With MGGAC, we obtain for orthorhombic Mn4GaAl in #65 a density of states within about 0.2 eV of the Fermi level of 1.026 states/eV per atom.
Calculations on cubic GeSe in #221 with r2SCAN yield a density of states within about 0.2 eV of the Fermi level of 0.558 states/eV per atom and a mean Fermi velocity of 7.411 10⁵ m/s.